DFT results

When tetragonal LaSc4As5 in No. 87 is calculated with r2SCAN, the modulus of rigidity is 52.1 GPa and the modulus of elasticity is 130 GPa.
When monoclinic BaAg2GeSeS3 in No. 8 is calculated with r2SCAN, the mean atomic volume is 24.4 Å³ per atom.
When orthorhombic Ti3Co4Be7Si in No. 71 is calculated with r2SCAN, the modulus of rigidity is 110 GPa and the modulus of elasticity is 272 GPa.
When monoclinic TaNi2Pd(001) surface in No. 11 (slab: large) is calculated with BEEF-vdW, on RPBE's structures, the adsorption energy ΔE_C calculated with the BEEF-vdW functional is 3.24 eV, the adsorption energy ΔE_O calculated with the BEEF-vdW functional is -0.93 eV and the BEEF-vdW adsorption energy difference (C minus O) is 4.17 eV.
We ran HSE06+D3 on Si3C in I-42d and found that its calculated minimum direct band gap is 1.27 eV, its density is 2.84 g cm⁻³ and its formation energy ΔE_cp relative to the most competing phases is 244 meV atom⁻¹.
We ran PBEsol on tetragonal Na2Mg5HfTa4Ru4 in No. 99 and found that its density is 7.87 g cm⁻³, its formation energy ΔE_cp relative to the most competing phases is 24 meV atom⁻¹ and its electronic DOS g(E_F) is 0.43 per eV per atom.
We ran r2SCAN on orthorhombic SrNb2Se4 in No. 59 and found that its formation enthalpy is -1.40 eV atom⁻¹.
We ran r2SCAN on cubic RhSnSb in No. 216 and found that its modulus of rigidity is 15 GPa and its modulus of elasticity is 44 GPa.
When cubic K3NaO in No. 221 is calculated with HSE06, the calculated electronic band gap is 0.07 eV.
We ran r2SCAN on tetragonal DyMn4Al8 in No. 139 (remark: 4f moments left out) and found that its largest local moment is 2.74 μB, its saturation magnetic polarisation J_s is 0.00 T, its abs(P(E_F)) is 0.00 % and its min(E_non-FM) − E_FM is -23 meV per magnetic atom.
When orthorhombic ZrNbMn2FeSi in No. 36 is calculated with r2SCAN, the largest local moment is 2.44 μB, the saturation magnetic polarisation J_s is 0.00 T, the abs(P(E_F)) is 0.00 % and the min(E_non-FM) − E_FM is -37 meV per magnetic atom.
We ran r2SCAN on BaZn2N2 in Pnma and found that its density is 6.86 g cm⁻³, its formation energy ΔE_cp relative to the most competing phases is 154 meV atom⁻¹ and its E_coh is 3.19 eV atom⁻¹.